First-principles data

With SevenNet-0 (machine-learned potential), we obtain for LaYV2O6 [Pmn21] (remark: without LO-TO splitting) a highest zone-center phonon frequency of 668 cm⁻¹.

Calculations on TiCu₂Pt [F-43m, no. 216] with SevenNet-0 (machine-learned potential) (remark: without LO-TO splitting) yield a highest zone-center phonon frequency of 166 cm⁻¹.

With DFT (PBEsol), we obtain for rhombohedral Ni₃Se₂ [R32, no. 155] (remark: without LO-TO splitting) a highest zone-center phonon frequency of 285 cm⁻¹.

Calculations on Al₃As₂Sb [Imm2, no. 44] (under uniaxial strain of +1% in the [010] direction) with MACE-MPA-0 (machine-learned potential) (remark: without LO-TO splitting) yield a highest zone-center phonon frequency of 322 cm⁻¹.

Calculations on In₂Sn₂Au [C222, no. 21] with SevenNet-l3i5 (machine-learned potential) (remark: without LO-TO splitting) yield a highest zone-center phonon frequency of 122 cm⁻¹.

Calculations on wurtzite CdSe [P6₃mc, no. 186] (under uniaxial strain of +1% in the [0001] direction) with DFT (PBE) (remark: without LO-TO splitting) yield a highest zone-center phonon frequency of 171 cm⁻¹.

With PET-OMat-S (machine-learned potential), we obtain for Ru₂Pt₂GeSi₃ [Pm, no. 6] (remark: without LO-TO splitting) a highest zone-center phonon frequency of 410 cm⁻¹.

With GFN1-xTB (tight binding), we obtain for a sheet of PtSe₂ (remark: without LO-TO splitting) a highest zone-center phonon frequency of 218 cm⁻¹.